Simulation summary

bare (-111) surface of monoclinic HfO2, surface Hf atom (bonded to 6 O, and to Cl of the adsorbate; 1.4 Å below the adsorbate-free surface's top heavy atom; one of 4 alike) beside intact adsorbed HfCl4, adsorption density 0.76 nm⁻² | r²SCAN on r²SCAN+rVV10 geometries (remark: partly dissociated, with a bond stretched by over 18%) | initial-state Bader charge of Hf (no core hole): 2.62 e | Bader charge of Hf with the core hole (hole charge included): 2.75 e | initial-state Hf 4f7/2 CLS range over like atoms (max − min): 0.29 eV